ordered Hf0.25Zr0.25Ti0.5Se2 [P3m1], substitutional phosphorus on the selenium site (site 5 of 8), with 12.5% phosphorus | r2SCAN+D3(BJ) | electronic DOS in a window of about ±0.4 eV centered on the Fermi energy 0.242 states/eV per atom
VOCl [Pmmn], substitutional cobalt on the vanadium site, with 12.5% cobalt | vdW-DF-C09 | electronic DOS in a window of about ±0.4 eV centered on the Fermi energy 0.755 states/eV per atom | near-EF spin polarization 73.24 % | total magnetic moment per cell 15.38 μB | max. atomic spin moment ms 2.290 μB
ZrSb [P213], (001) surface, 11.2 Å film | DFT-PBEsol | electronic DOS in a window of about ±0.4 eV centered on the Fermi energy 0.596 states/eV per atom
rhombohedral Sb [R-3m], neutral carbon interstitial, supercell size: 32 atoms | PBE+D3(BJ) | electronic DOS in a window of about ±0.4 eV centered on the Fermi energy 0.327 states/eV per atom
C14 HfAl2 [P63/mmc] | DFT-PBEsol | electronic DOS in a window of about ±0.4 eV centered on the Fermi energy 0.354 states/eV per atom
Fe4Pt5Ni7 [Cmm2], Ir substituting for Pt (site 4 of 4), 20% Ir | AM05 | electronic DOS in a window of about ±0.4 eV centered on the Fermi energy 1.029 states/eV per atom | near-EF spin polarization -35.62 % | max. atomic spin moment ms 3.011 μB
ordered CdSe0.75S0.25 [Pm-3m] | DFT-r2SCAN | electronic DOS in a window of about ±0.4 eV centered on the Fermi energy 0.072 states/eV per atom
ordered PdSi0.75Ge0.25 [R3] | DFT-PBE (remark: doubtful: the average over energy may be far from the value at the Fermi level itself, and can even change the other way) | electronic DOS in a window of about ±0.4 eV centered on the Fermi energy 0.374 states/eV per atom
calcite-type VBO3, substitutional titanium on the vanadium site, 1/8 substitution | DFT-PBE | electronic DOS in a window of about ±0.4 eV centered on the Fermi energy 0.413 states/eV per atom | near-EF spin polarization 99.20 % | total magnetic moment per cell 15 μB | max. atomic spin moment ms 1.977 μB
VNbO4 [I41md] | AM05 | electronic DOS in a window of about ±0.4 eV centered on the Fermi energy 0.428 states/eV per atom | near-EF spin polarization 90.77 % | max. atomic spin moment ms 1.684 μB
Ti2Pd3Si2 [R3m], Ge substituting for Si (11-fold site), 25% Ge | revPBE | electronic DOS in a window of about ±0.4 eV centered on the Fermi energy 0.454 states/eV per atom
4Hb-TaSe2 [P63/mmc] | optB88-vdW | electronic DOS in a window of about ±0.4 eV centered on the Fermi energy 0.566 states/eV per atom
fluorite-type PtGa2, substitutional aluminum on the gallium site, 1/16 substitution | DFT-PBEsol (remark: doubtful) | electronic DOS in a window of about ±0.4 eV centered on the Fermi energy 0.432 states/eV per atom
WGeSi [I4mm], substitutional indium on the germanium site, 1/9 substitution | DFT-r2SCAN | electronic DOS in a window of about ±0.4 eV centered on the Fermi energy 0.185 states/eV per atom
L21 Ni2ZnGe | DFT-r2SCAN | electronic DOS in a window of about ±0.4 eV centered on the Fermi energy 0.468 states/eV per atom
Ag5CuSn2 [Pm], substitutional gold on the silver site (site 3 of 5), with 5% gold | DFT-PBEsol | electronic DOS in a window of about ±0.4 eV centered on the Fermi energy 0.267 states/eV per atom